Task: estimate the GGA-PBE result for zincblende aluminum monophosphide (space group F$\bar{4}$3m) (shear strain of +3.38% between the [110] and [001] directions).
Answer: energy relative to the unstrained cell 4.524 meV/atom and shear stress 2.028 GPa